We ran HSE06 on tantalum in an interstitial position in baddeleyite-type HfO2 (at the energy minimum of the migration path) (remark: a rival form or path lies close; not checked against measurements) and found that its relaxation volume (charge +2, Fermi level at the valence band top) is 14.9 Å³ and its relaxation volume (charge +2, Fermi level at the conduction band bottom) is 15.0 Å³.

When a palladium antisite on the aluminum site in PdAl [No. 198] is calculated with r²SCAN, the relaxation volume (216-site supercell) is 3.2 Å³, the distance from the defect atom to the nearest Pd atom is 2.71 Å and the Bader charge of the Pd defect atom is -0.49 e.

We ran HSE06 on the vacancy–arsenic complex (V(O)–As(Ge)) in rutile GeO2 [No. 136] (lowest-energy configuration for each charge state) (remark: not checked against measurements) and found that its relaxation volume (charge -1, Fermi level at the valence band top) is 6.8 Å³, its relaxation volume (charge -1, Fermi level at the conduction band bottom) is -1.7 Å³, its slope of the formation energy with tensile biaxial strain in the (001) plane (charge -1, Fermi level at the valence band top) is -143 meV/% and its slope of the formation energy with tensile strain under uniaxial stress along [100] (charge -1, Fermi level at the valence band top) is -39 meV/%.

When Si on Cu's site next to a vacancy of Cu in Cu [Fm-3m] (in the lowest form on its migration path) is calculated with PBEsol (remark: a rival form or path lies close; this method missed its lab check), the relaxation volume is -3.6 Å³.

We ran DD-r²SCAN on a boron substitutional on beryllium in α-BeO (lowest-energy configuration for each charge state) (remark: not checked against measurements) and found that its relaxation volume (charge -1, Fermi level at the valence band top) is 5.3 Å³, its relaxation volume (charge -1, Fermi level at the conduction band bottom) is -2.8 Å³, its slope of the formation energy with tensile biaxial strain in the (001) plane (charge -1, Fermi level at the valence band top) is -197 meV/%, its slope of the formation energy with tensile strain under uniaxial stress along [100] (charge -1, Fermi level at the valence band top, minimum over orientations) is -110 meV/% and its slope of the formation energy with tensile strain under uniaxial stress along [100] (charge -1, Fermi level at the valence band top, maximum over orientations) is -3 meV/%.

When N substituting for Ni in an off-center position in NiSi2 [No. 225] is calculated with r²SCAN (remark: the real crystal may never be dilute in its defects), the relaxation volume (192-site supercell) is 1.3 Å³, the distance from the defect atom to the nearest Si atom is 1.72 Å, the displacement of the N defect atom from the center of its site is 1.33 Å and the Bader charge of the N defect atom is -2.36 e.

When the tin–lithium complex (Sn(Ga)–Li(Zn)) in InGaZnO4 [No. 10] (cation-ordered supercell, global-minimum configuration found per charge state) is calculated with HSEsol (remark: not checked against measurements), the relaxation volume (charge +1, Fermi level at the valence band top) is 7.9 Å³ and the relaxation volume (charge +1, Fermi level at the conduction band bottom) is 11.6 Å³.

We ran r²SCAN on interstitial O in wurtzite GaN [P63mc] (in the lowest form on its migration path) (remark: a rival form or path lies close; not checked against measurements) and found that its relaxation volume (charge 0) is 10.5 Å³.